* Sc<sub>3</sub>Pt<sub>2</sub>In<sub>3</sub> [Cmcm]: r²SCAN net magnetization 0.00 Bohr magnetons per atom
* CuSbTe2 [Pnma]: r²SCAN+rVV10 net magnetization 0.00 Bohr magnetons per atom
* Hf<sub>5</sub>Au<sub>3</sub> [P4/mmm]: r²SCAN (remark: the magnetic order is undecided) net magnetization 0.00 Bohr magnetons per atom
* Zn<sub>16</sub>Si<sub>16</sub>As<sub>16</sub>P<sub>15</sub>N [C2]: r²SCANh net magnetization 0.00 Bohr magnetons per atom